r2SCAN+D3(BJ)-ATM gives monoclinic WMo$_{7}$N$_{8}$ (space group C2/m, monoclinic) (remark: doubtful: it includes the strain energy of another functional's geometry) an energy relative to the composition-weighted average of MoN and WN in their P63/mmc forms of 8.694 meV per atom.